First-principles data

At the r2SCAN with semicore states level, an O atom (bonded to 1 In and 2 Ga at 1.83 to 2.13 Å) (the lower in coupling of 2 such) in amorphous multicomponent oxide with In, Ga and Zn cations in a mole ratio of 2:3:1 (quenched, defect-free, sample ID 7) (remark: such values missed their lab check; a learned potential made the glass) shows a C_Q (e²qQ/h) of ¹⁷O of 4.57 MHz. According to LDA, polar o-phase ZrO2 (Pca21, No. 29) with anion-site fractions of 1.56% N and 1.56% F (Zr32O62NF cell at zero stress, coherent polarization reversal in which polar layers become spacers and vice versa) (remark: the same calculation in r2SCAN+rVV10 missed its lab check; real films switch at far lower fields) has an intrinsic coercive field for forward switching, from the steepest slope of the energy path of 10.7 MV/cm and an intrinsic coercive field from the maximum slope of the switching path, backward of 7.9 MV/cm. At the rev-vdW-DF2 level, the band of the rock of GeH2 bonded to two Ge (mixed with the wag of H bonded to Ge and Si; one mode per cell) at the reacting site after the step Ge2H6(g) → Ge2H5* + H* (at the two atoms of one dimer (bare Ge and bare Ge)) on clean Si(001)-2×1 (2.4 nm² cell) (remark: not checked against measurements; the product may have lower forms) shows an infrared intensity per cell for polarization perpendicular to the surface of 0.8 km/mol. At the r²SCAN level, an O vacancy with added NH near the interface of amorphous Al2O3 on β-Ga2O3(-201) (1.1 Å into the β-Ga2O3 from interface 1) (remark: one site in one model; shallow levels aren't counted; the passivant doesn't stay bonded at the defect; includes a wider rearrangement of the stack) shows a stable charge with the Fermi level at the VBM of β-Ga2O3 of 2 e and a thermodynamically stable charge state with Fermi level at the conduction band edge of β-Ga2O3 of 0.00 e. According to HSE06, Rh on Ga's site in GaAlSb2 (P-4m2) (an ordered alloy) (remark: a lower state may be missing) has a ZPL (e⁻ capture at q = +1) of 0.88 eV. At the harmonic transition-state theory on optB88-vdW//rev-vdW-DF2 level, the reaction Ru(cymene)(tmm)* + O* → Ru(cyclo[C(C(CH3)2)CHCHC(CH3)CHCH])(tmm)* + OH* on Ru(0001) precovered with 7.5 O per nm² (1.59 nm² cell, cymene: p-cymene, tmm: trimethylenemethane) (remark: the same calculation in rev-vdW-DF2 missed its lab check on clean surfaces' barriers; may be too fast, as any rise to the separated fragments isn't counted) shows a log10 of the forward rate constant in site⁻¹ s⁻¹ at 200 °C and unit coverages of 2.0, a log10 of the forward rate constant in site⁻¹ s⁻¹ at 300 °C and unit coverages of 4.0 and a log10 of the forward rate constant in site⁻¹ s⁻¹ at 400 °C and unit coverages of 5.5. According to HSE06 on r2SCAN geometries, a Zn atom (with a share of the trapped electrons; neighbours O at 1.93, 2.00 and 2.08 Å; nearest metal In at 2.52 Å; 1.8 Å from the defect) at an O vacancy with one H 2.7 Å away (charge -1; as H on metal; the missing O was bonded to 1 In, 1 Ga and 1 Zn; the metals nearest to the vacant site are Zn at 1.8 Å, In at 1.8 Å, In at 2.8 Å, In at 2.9 Å and Ga at 3.1 Å) in amorphous multicomponent oxide with In, Ga and Zn cations in a mole ratio of 4:2:3 (remark: such values missed their lab check; a learned potential made the glass; metals trap two of the electrons, and in HSE06 such forms are almost never as stable as charge +1) has a C_Q(⁶⁷Zn) of 16.6 MHz and a η (EFG) of 0.52. At the r²SCAN level, V_N near the SiO2/Si3N4 interface (d = 1.1 Å from interface 1 into a-SiO2, local coordination 3 × Si) (remark: one site in one model; the defect moves or rebonds away from this site; its rebonding leaves an atom further out short of a bond; not converged with the cell's size; the same calculation in HSE06 missed its lab check) shows a defect level (+1/0) above E_V of a-Si3N4 of 1.28 eV and a defect level (0/-1) above E_V of a-Si3N4 of 2.40 eV. According to PBEsol on r2SCAN geometries, W migration by the vacancy mechanism in Ru2Al3 (I4/mmm) (on Ru's site, paired with a vacancy of Ru) (remark: not checked against measurements) has an impurity–vacancy binding energy (positive if attractive) of 0.24 eV. At the HISS level, an O vacancy near the interface of orthorhombic HfO2(100) on amorphous SiO2 (d = 3.3 Å from interface 2 into a-SiO2, local coordination 2 × Si) (remark: one site in one model; the same calculation in HSE06 missed its lab check) shows an effective Hubbard correlation energy U of the defect at charge +1 of -1.42 eV. According to DD-r2SCAN, a Cd substitutional on Sn in cassiterite (tin dioxide) (total spin moment of 1 μB in the -1 charge state and 0 μB in the -2 charge state) (remark: from an extrapolated curve; such barriers missed their lab check, and real ones can be far lower) has a classical hole-capture energy barrier from the crossing of the configuration-coordinate curves, initial charge -2 of 0.52 eV. At the r2SCAN ΔSCF on HSE06 geometries level, a Si atom (bonded to 3 N at 1.73 to 1.77 Å and 1 Si at 2.64 Å; 1.3 Å from the defect's centre; 3.3 Å into the amorphous Si3N4 from the interface at the N face (000-1) of Al0.25Ga0.75N) at an N vacancy (charge -1; 4.0 Å into the amorphous Si3N4 from the interface at the N face (000-1) of Al0.25Ga0.75N) in a stack of Si3N4 on polar-face Al0.25Ga0.75N (remark: atoms' shifts narrowly missed their lab check; one small model of the interface; a bond of the stack has broken; the frozen core made Si's shifts 12% too large in test molecules) shows a silicon 2p binding energy minus its average over the interior of the amorphous Si3N4 lacking the defect of -1.63 eV. At the transition-state theory on HSE06-D3(BJ)//r2SCAN+rVV10 with a CCSD(T) cluster correction level, the etch step (*O)SiF3 + HF(g) + NH3(g) → *OH + NH3(g) + SiF4(g) (HF breaking the last Si-O back bond, with NH3 as the proton's relay) on α-cristobalite SiO2(101) with 4.9 single silanols per nm² (1.63 nm² cell) (remark: r2SCAN+rVV10 missed its lab check on barriers; a barrierless path may exist; a higher saddle may lie on the way; a lower path may exist; a proton is already shared or passed in the adsorbed state; the products lie above the transition state; the saddle covers only a later part of the step) shows a log10 of the rate constant in s⁻¹ for reaction from the adsorbed state at 25 °C of 2.8, a log10 of the rate constant in s⁻¹ for reaction from the adsorbed state at 250 °C of 7.5 and a log10 of the rate constant in s⁻¹ for reaction from the adsorbed state at 600 °C of 10.1. According to r²SCAN, interstitial K near the interface of HfO2/SiO2 on Si(001) (model 2) (3.2 Å into the amorphous SiO2 from interface 4, the lower (001) face of Si against SiO2, bonded to 5 O at charge +1) (remark: one site in one model; shallow levels aren't counted) has a stable defect charge state q from VBM to CBM of Si of 1 e. According to r2SCAN+rVV10, zinc blende Zn0.67Mg0.33O with Ce on 2.08% of the cation sites and compensating vacancies on 2.08% of the cation sites (stress-free, one quasi-random Zn30Mg16CeO48 cell) (remark: not checked against measurements) has a ΔE relative to wurtzite of 30.4 meV per formula unit. At the HSE06 ΔSCF on r2SCAN+rVV10 geometries level, a surface Hf atom (bonded to 5 O, and to C of the adsorbate; 1.8 Å below the adsorbate-free surface's top heavy atom) beside intact adsorbed CH2 on hydroxylated monoclinic HfO2(-111) surface (2.3 terminal OH/nm², 2.3 bridging OH/nm²) (adsorbed at a surface density of 0.76 × 10¹⁴ per cm²) (remark: its lab check passed, but had no case like this; at best metastable, as a reacted form is lower; a bond of the surface opens; less sure for a transition metal in a compound) shows an E_B(Hf 4f7/2) − E_B(substrate Hf 4f7/2) of -0.29 eV. At the PBEsol level, the band of the bend of OH bonded to two Al (the highest in wavenumber of 4 such; one mode per cell) at the reacting site before the step Ru(chd)(CO)3 → Ru(chd)(CO)2* + CO (chd = 1,3-cyclohexadiene) on OH-terminated α-Al2O3(0001) with 15.3 bridging OH nm⁻² (slab model with a cell area of 1.4 nm²) (remark: not checked against measurements; rough, from few k-points) shows a per-cell infrared absorption intensity summed over x and y in the surface plane of 84 km/mol. At the r²SCAN level, a Si substitutional on In complexed with an Al substitutional on In in bixbyite indium oxide (Ia-3) (charge +1, C1 symmetry, local vibrational mode: the 5th highest of 8 found about its light atoms, mostly of atoms other than the defect's Si and Al) (remark: its lab check passed, but had no case like this; the structure may be metastable in r2SCAN; the defect has a further local mode, which wasn't calculated) shows a harmonic vibrational frequency of 688 cm^-1, a harmonic vibrational frequency with silicon-30 substituted for the defect's silicon-28 atom of 687 cm^-1 and a harmonic vibrational frequency with ¹⁸O substituted for ¹⁶O at an O site 1.84 Å from the defect Al atom of 667 cm^-1. At the ωB97M-V/SMD//B3LYP-D4 level, the second transition state in the aqueous oxidation of the Si-H bond of SiH(OH)2-H by peracetic acid (3 further explicit waters, etchant at 1 mol/L, multistep oxidation; at this point: 2 H transfers) shows a WBI(Si–H_leaving) of 0.83, an IAO atomic charge at the Si centre of 1.35 e and an IAO-derived partial atomic charge on the H being displaced of -0.25 e. At the scalar-relativistic r2SCAN level, an isolated pair of neutral Re and Tl atoms (lowest electronic state found, positive if the Tl end is positive) shows a dipole moment with the atoms 1.6 Å apart of -0.31 D, a dipole moment with the atoms 1.8 Å apart of 0.29 D, a dipole moment with the atoms 2 Å apart of -0.77 D, a dipole moment with the atoms 2.2 Å apart of -0.61 D, a dipole moment with the atoms 2.4 Å apart of 0.06 D and a dipole moment with the atoms 2.6 Å apart of 0.16 D. According to r2SCAN+rVV10, an N atom (bonded to 2 C and Hf; one of 2 alike) of intact adsorbed Hf(NMe2)4 on clean (110) surface of InP (adsorbed at a surface density of 0.68 × 10¹⁴ per cm²) has a r(N-C) of 1.45 Å, a r(N-Hf) of 2.05 Å and a height above the topmost non-hydrogen atom of the adsorbate-free surface of 4.2 Å. According to r2SCAN+rVV10 on rescaled r2SCAN geometries, S bound to the Ti vacancy in cubic titanium carbide (Fm-3m) (remark: not checked against measurements; the lowest interstitial has a host atom off its site, which may take a high barrier to reach; in the undisturbed crystal it would dissolve less, bind to vacancies much more strongly and perhaps move faster; the lone vacancy reconstructs, with host C displaced off the lattice sites) has a base-10 logarithm of the number of vacancies per host atom needed to bind half of the sulfur atoms at 100 °C of -51.1, a base-10 logarithm of the number of vacancies per host atom needed to bind half of the sulfur atoms at 400 °C of -27.9 and a base-10 logarithm of the number of vacancies per host atom needed to bind half of the sulfur atoms at 800 °C of -17.1. At the PBEsol on HSE06 geometries level, Hf on Ga's site next to Mg on Ga's site in beta-Ga2O3 (C2/m) (charge +1, spin 1/2, on the Ga site with 6 O at a mean 2.00 Å and the Ga site with 6 O at a mean 2.00 Å, about C1 symmetry, nucleus: Hf with 6 O at 1.97 to 2.18 Å, part of the defect, 4.8 Å from the atom with the most spin) shows a net unpaired spin inside the atomic Voronoi polyhedron of 0.000 electrons. According to r2SCAN+rVV10//rev-vdW-DF2, the H-elimination step cyclo[C(CH2O)CHCHCHCH]* → cyclo[C(CHO)CHCHCHCH]* + H* on an Pt(111) slab (remark: the same calculation in rev-vdW-DF2 missed its lab check) has an intrinsic activation energy of the surface step, from the adsorbed reactant of 0.36 eV.